First-principles data

Compound; Symmetry; Method; Mean atomic volume [A^3/atom]
Mg2Ag7ZnSb2; #65; r²SCAN; 19
Ba6PdPt; P-31c; r²SCAN; 50
MgCu3P2; #12; r²SCAN; 14
Na2CuFeO4; #10; r²SCAN+U; 10
Mg2Co5PtB2; P4/mbm; r²SCAN; 11
Mn2FeTaO6; #146; r²SCAN+U; 11
Pm6IO12; R-3; r²SCAN; 15
Ti2TaRu3; P4/mmm; r²SCAN; 15